| crystal | symmetry | system | functional | remark | result |
|---|---|---|---|---|---|
| InAl3As4 | P-43m | Fe on Al's site, an ordered alloy, in the growth that favours it most, with chemical potentials relative to the elements of -0.04 eV for Fe and -1.07 eV for Al | r2SCAN with HSE06 band edges | not converged with the cell's size; not checked against measurements | formation energy with Fermi level at valence band top (charge +1) 1.00 eV |
| Al8SbAs7 | F-43m | Sn on As's site, an ordered alloy, on the 24g site with 4 Al neighbours at a mean 2.47 Å, in the growth that favours it most, with chemical potentials relative to the elements of 0 eV for Sn and -1.25 eV for As | r2SCAN with HSE06 band edges | not checked against measurements | formation energy with Fermi level at valence band top (charge 0) 1.30 eV; formation energy with Fermi level at valence band top (charge -1) 2.15 eV; formation energy with Fermi level in mid gap 1.30 eV |
| 2H-MoTe2 | P63/mmc | Ge_{Mo}, using elemental reference phases for the atomic chemical potentials | hybrid DFT (HSE06) | a hybrid suits this metal reservoir poorly; not checked against measurements | formation energy with Fermi level at valence band top (charge +1) 2.83 eV; formation energy with Fermi level at valence band top (charge -1) 3.72 eV; formation energy with Fermi level at valence band top (charge -2) 4.83 eV |
| HfSiO4 | I41/amd | Cd on Si's site, in the growth that favours it most, with chemical potentials relative to the elements of -1.51 eV for Cd and -7.1 eV for Si | r2SCAN with HSE06 band edges | not converged with the cell's size; not checked against measurements | formation energy with Fermi level at valence band top (charge +2) 3.55 eV; formation energy with Fermi level at valence band top (charge +1) 4.42 eV; formation energy with Fermi level at valence band top (charge 0) 6.30 eV; formation energy with Fermi level at valence band top (charge -2) 10.29 eV; formation energy with Fermi level at valence band top (charge -3) 17.47 eV; formation energy with Fermi level in mid gap 3.05 eV |